## MoN8Sc7 (P4/mmm), dopants far apart
GGA-PBEsol results
remark: doubtful
interaction energy of the pair (negative for attraction): 0.121 eV

## AgCs2S4V (010) surface (Fddd), 13.9 Å thick film
r²SCAN results
calculated band gap: 1.1 eV

## AlN2Ta (P3m1)
PET-OMat-S (machine-learned potential) results
lowest optical phonon at the zone centre (negative if imaginary): 163.3 cm⁻¹

## IrNi5 (010) surface (Amm2), 3.8 Å thick film
r²SCAN results
work function: 4.5 eV

## ClScSe, 2D sheet
HSE06 results
calculated widest gap near the Fermi level: 2.409 eV
calculated gap between filled and empty levels: 2.409 eV

## AlFeMnNb (F-43m), vanadium atom occupying a Nb lattice site, 1-in-8 replacement
r2SCAN+rVV10 results
remark: doubtful
substitution energy: -0.1 eV

## Ag3Ba2In4Li (P-4m2)
r²SCAN results
reflectance at 589 nm: 64.03 %
refractive index at 589 nm: 1.693
extinction coefficient at 589 nm: 3.402
refractive index at 193 nm: 0.826
extinction coefficient at 193 nm: 1.577

## Cd5Hg3Se6Te2 (P1), As atom occupying a Te lattice site (next to 2 Cd and 2 Hg), 1-in-4 replacement
r²SCAN results
substitution energy: 1.3 eV

## zirconium tritelluride (P21/m), Hf atom occupying a Zr lattice site, 1-in-8 replacement
optB86b-vdW results
remark: doubtful: it includes the strain energy of another functional's geometry
substitution energy: 0.4 eV

## Ir7Rh3 (C2/m)
MACE-MPA-0 (machine-learned potential) results
shear modulus (Hill average): 208.7 GPa
Young's modulus (Hill average): 532.8 GPa
Poisson's ratio (Hill average): 0.277
longitudinal speed of sound in a polycrystal: 5.925 km/s
transverse speed of sound in a polycrystal: 3.292 km/s
elastic Debye temperature: 450.1 K

## AuCa6Zn5 (C2/m), Al atom occupying a Zn lattice site (next to 8 Ca), 1-in-15 replacement
GGA-PBEsol results
density of states within about 0.4 eV of the Fermi level: 0.634 states/eV per atom

## Cd5S5TeZn (P3m1), Ga atom occupying a Cd lattice site (site 1 of 5), 1-in-20 replacement
SCAN+rVV10 results
remark: doubtful: it includes the strain energy of another functional's geometry
substitution energy: 1.0 eV

## GeI2La2 (R-3m), 2D sheet, 3 ML
rev-vdW-DF2 results
mean distance to the nearest neighbour: 3.160 Å
height between the outermost atoms: 29.02 Å
mean spacing of the layers: 10.78 Å

## YPd6Zn5 (Cmmm), (010) surface, 18.5 Å film
r²SCAN results
density of states within about 0.2 eV of the Fermi level: 0.402 states/eV per atom

## Br6CaKNaSr (R3)
r²SCAN results
shear modulus (Hill average): 7.72 GPa
Young's modulus (Hill average): 20.62 GPa
elastic constant C11: 30.83 GPa
elastic constant C12: 16.92 GPa
elastic constant C13: 16.68 GPa
elastic constant C33: 27.18 GPa

## aluminum vanadate (C2/m)
GGA-PBEsol results
remark: doubtful
mean electron mass: 2.12 electron masses

## L12 InNi3
HSE06 results
remark: doubtful: the average over energy may be far from the value at the Fermi level itself, and can even change the other way
spin polarisation near the Fermi level: -14.07 %

## Mn2FeAl (F-43m), neutral Al-on-Mn antisite (next to 4 Fe and 4 Mn), 32-atom cell
GGA-PBEsol results
remark: doubtful
density of states within about 0.4 eV of the Fermi level: 1.029 states/eV per atom
spin polarisation near the Fermi level: 73.18 %

## GeO5SrZr (C2/c)
r2SCAN+D3(BJ) results
calculated widest gap near the Fermi level: 4.347 eV
calculated gap between filled and empty levels: 4.347 eV

## CaY2Zn2 (100) surface (P4/mbm), 12.3 Å thick film
HSE06 results
work function: 3.4 eV

## In2MgSc3 (10-10) surface (P-3m1), 8.6 Å thick film
GGA-PBEsol results
work function: 3.7 eV

## YV6Sn6 (P6/mmm), In substituting for Sn (6-fold site), 16.7% In
GGA-PBEsol results
density of states within about 0.4 eV of the Fermi level: 0.702 states/eV per atom

## Ti2Pt9In (P4/mmm)
TM results
density of states within about 0.4 eV of the Fermi level: 0.414 states/eV per atom

## antiperovskite Co3CuN, C atom occupying a N lattice site, 1-in-8 replacement
GGA-PBEsol results
substitution energy: 0.9 eV